First-principles data

According to PET-OMAD-S+D3(BJ) (machine-learned potential), rhombohedral ordered AlSe0.5S0.5 (space group No. 160) has a Voigt–Reuss–Hill shear modulus of 24.15 GPa, a Hill Young's modulus EH of 59.77 GPa, an elastic constant C11 of 104.2 GPa, an elastic constant C12 of 31.05 GPa, an elastic constant C13 of 12.28 GPa and an elastic constant C33 of 50.24 GPa.
At the GGA-PBEsol level, SnGe7 (space group Amm2) (+1% uniaxial strain along [100]) shows an atomic volume of 25 Å³ per atom.